First-principles data

CsAcS2 [R3m], (11-20) surface, 8.8 Å film by r2SCAN+rVV10 → ionization potential 4.3 eV
L10 NiFe [P4/mmm], Nb substituting for Fe, 1 in 16 by DFT (r2SCAN) → substitution energy 0.3 eV
triclinic Ga5BAs6 [P1] by r2SCAN0 → computed widest gap near the Fermi level 1.833 eV, computed gap between filled and empty levels 1.833 eV
antifluorite Na2Se [Fm-3m], P substituting for Se, 1 in 8 by BLYP → computed widest gap near the Fermi level 1.454 eV, computed gap between filled and empty levels 0.000 eV
orthorhombic W5Mo3 [Pmm2] by hybrid DFT (HSE06) → density of states within about 0.4 eV of the Fermi level 0.371 states/eV per atom
rhombohedral MgAg4Al2 [R-3m], indium substituting for magnesium, 1 out of 4 by DFT (r2SCAN) → lattice constant a 4.500 Å, lattice constant c 21.51 Å, mean distance from the doped site to its 14 nearest neighbours 3.002 Å, change in volume per atom 1.806 %
monoclinic VHf2SeS5 [Cm] by r2SCAN+rVV10 → volume 21 Å³/atom
monoclinic YFeF6 (100) [C2/m], 5.2 Å slab by hybrid DFT (HSE06) → electron affinity 6.0 eV
tetragonal ZnV2O4 [I41/amd], copper substituting for zinc, 1 out of 4 by PBEsol+DMFT (remark: not the ground state) → largest lasting moment of a d shell in the paramagnet 1.797 μB, largest instantaneous moment of a d shell 2.078 μB
tetragonal MnGaGe (001) [I4/mmm], 5.7 Å slab by DFT-PBEsol → mean distance to the nearest neighbour 2.601 Å, distance between the film's outermost nuclei 3.698 Å, shortest distance between two atoms 2.562 Å
rhombohedral FeCo5Pd [R3m] by EAM (force field) → elastic constant C44 50.47 GPa, Poisson's ratio (Hill average) 0.353, longitudinal speed of sound in a polycrystal 5.129 km/s, transverse speed of sound in a polycrystal 2.443 km/s, elastic Debye temperature 358.7 K
tetragonal Pd4Au3Al (100) [I4/mmm], 10.2 Å slab by hybrid DFT (HSE06) → computed band gap 0.0 eV
tetragonal ZrPd14Au [P4/mmm], neutral interstitial oxygen, supercell of 32 atoms by DFT (r2SCAN) → largest shift of a host atom 0.430 Å
tetragonal PuSbTe (100) [P4/nmm], 10.7 Å slab by DFT-PBEsol → density of states within about 0.2 eV of the Fermi level 2.743 states/eV per atom, spin polarisation near the Fermi level 87.17 %, largest spin moment on one atom 4.988 μB
CaFeCoC2 [I-4m2] by optPBE-vdW → density of states within about 0.2 eV of the Fermi level 0.428 states/eV per atom
monoclinic Nb5C2 [C2/c] by r2SCAN+SOC → density of states within about 0.4 eV of the Fermi level 0.586 states/eV per atom
Mg2Pb5S4Se3 [Cm], P substituting for Se (site 2 of 3), 1 in 9 by BEEF-vdW (remark: doubtful: it includes the strain energy of another functional's geometry) → substitution energy 2.0 eV
tetragonal Au5Ag4 [I4/mmm], neutral vacancy on the silver sublattice, 27-atom supercell, Au-rich conditions by PET-MAD-S 1.6 (machine-learned potential) → formation energy 0.7 eV
rhombohedral LiSnS2 (10-10) [R-3m], 4.3 Å slab by DFT-PBEsol (remark: doubtful: a label or description may not fit the structure that was computed) → ionization potential 5.5 eV
monoclinic CaNi2In2 (010) [C2/m], 11.9 Å slab by DFT-PBEsol → surface energy 1.1 J/m2
tetragonal La5Ag2Sn [I4/mcm], potassium substituting for lanthanum (12-fold site), 1 out of 20 by hybrid DFT (HSE06) → substitution energy 1.4 eV
fcc ruthenium monohydride, titanium substituting for ruthenium, 1 out of 16 by SG4 → substitution energy -2.3 eV
Sb4P2TeS3 [Cm] by HSE06+D3 → density 5.177 g/cm³, mean distance to the nearest neighbour 2.442 Å, lattice constant a 10.84 Å, lattice constant b 3.930 Å, lattice constant c 12.63 Å, β of the conventional cell 113.0 °
Ti4ZnN2 [Cmcm], neutral O interstitial, 42-atom cell, from the pure elements by DFT-PBEsol → formation energy -3.1 eV